Calculated properties

IrSi (space group Pm-3m) (on the lattice of CoSi) was studied in hybrid DFT (HSE06), where its computed VBM–CBM gap equals 0.00 eV.